According to r2SCAN, an O atom (bonded to 2 In, 1 Ga and 1 Zn; 2.81 Å from the defect) at interstitial H (charge -1; as H on metal; nearest metals Ga at 1.6 Å, In at 2.9 Å, Zn at 2.9 Å, In at 3.1 Å and Zn at 3.1 Å) in reduced-density amorphous InGaZnO4 (ρ = 4.75 g cm⁻³) (remark: not checked against measurements; a learned potential made the glass; the structure isn't a minimum in HSE06; usually not the lowest form at this charge; includes a lasting rearrangement of the glass; without the cell's charged background, about 0.2 eV higher per unit of positive charge; with the core hole its sign may differ) has an initial-state ΔBE(O 1s) vs. the O mean in the defect-free film of 0.02 eV and an initial-state ΔBE(O 1s) vs. the same atom without the defect of -0.17 eV.